Simulation summary

Compound & Symmetry & Case & Theory & Remark & Result \\
\hline
amorphous In-Ga-Zn oxide (In:Ga:Zn = 2:3:1) & - & Ga atom (with a share of the trapped electrons; neighbours O at 1.86, 1.92 and 1.94 Å; nearest metal In at 2.70 Å; 3.41 Å from the defect) at interstitial H (charge -1; as a hydroxyl; nearest metals Zn at 2.5 Å, Ga at 2.6 Å, In at 2.8 Å, In at 2.9 Å and In at 3.0 Å) & r2SCAN meta-GGA & a learned potential made the glass; metals trap two of the electrons, and in HSE06 such forms are almost never as stable as charge +1; includes a lasting rearrangement of the glass & additional s electron count in the atom's sphere compared with its defect-free value 0.12 \\
dinickel silicide & Pnma, orthorhombic & titanium incorporated on the silicon sublattice & r2SCAN meta-GGA & - & relaxation volume in a 192-site supercell 4.2 Å^3; shortest defect–Ni distance 2.38 Å; off-centre displacement of the Ti defect atom from its site 0.16 Å; Bader charge of the Ti defect atom 1.42 e \\
the reaction HCl* → Cl* + H* on Co/Si-terminated CoSi(100) precovered with 8.5 Cl per nm² & - & 1.17 nm² cell & RPBE//rev-vdW-DF2 & not checked against measurements; the surface itself rearranges; the layer rearranges into a higher form than its reference, and a lower one may exist & reaction energy at infinite separation of the adsorbed species 0.99 eV \\
V_W in free-standing monolayer 2H-WTe$_2$ & - & - & HSE06 hybrid DFT & such sites, shapes and spins missed their lab check & net spin polarization N_↑ − N_↓ in the 0 charge state 4 Bohr magnetons; net spin polarization N_↑ − N_↓ in the -1 charge state 5 Bohr magnetons \\
the gas-phase reaction WF5 + NH3 → WF4(NH2) + HF & - & - & ωB97M(2)//ωB97M-V & not checked against measurements; the reactants first form a complex; the barrier from the reactants' complex may be much higher & H$_{TS}$ − ΣH(separated reactants) at 298 K, one step -13.4 kJ/mol \\
CH$_3$CHC* → CH$_2$CHC* + H* step on the Si-terminated IrSi(011) slab (axes b < a < c) & - & - & harmonic transition-state theory on r2SCAN+rVV10//rev-vdW-DF2 & the same calculation in rev-vdW-DF2 missed its lab check on barriers & log10 k$_{fwd}$ (s⁻¹) at 200 °C 3.0; log10 k$_{fwd}$ (s⁻¹) at 300 °C 4.7; log10 k$_{fwd}$ (s⁻¹) at 400 °C 5.9; log10 k$_b$ (s⁻¹ per site, unit coverages) at 300 °C 2.7 \\
gallium(III) antimonide & - & germanium incorporated on the gallium sublattice, charge state +1, free-carrier scattering neglected, defect concentration 1 × 10²⁰ cm⁻³ & r2SCAN + T-matrix and Boltzmann transport & this method missed its lab check on dopants that give free carriers; the defect's scattering is probably a little low; the change in the bonds probably reaches beyond the atoms calculated & relative lowering of the 300 K lattice thermal conductivity 5.4 %; increase in thermal resistivity at 300 K 1.6 m K/kW \\
electron-impact ion-pair formation from gas-phase AlF$_2$I giving AlF$_2$⁺ and I⁻ & - & - & PBE0-D3(BJ)//ωB97X-D3(BJ) & not checked against measurements & minimum energy thermochemically required for the reaction at 0 K 9.24 eV \\